Calculated properties

| Crystal | Case | Theory | Stress along the loading direction at 31.5% strain [GPa] | Stress along the loading direction at 33% strain [GPa] | Stress along the loading direction at 36% strain [GPa] | Stress along the loading direction at 39% strain [GPa] |
|---|---|---|---|---|---|---|
| bulk fcc Cu without defects | smallest cell, too small to slip, elongated along the normal to (513) at 0 K without lateral cell relaxation or shear, tensile stress counted positive | GGA-PBEsol | 23.3 | 23.3 | 23.2 | 22.9 |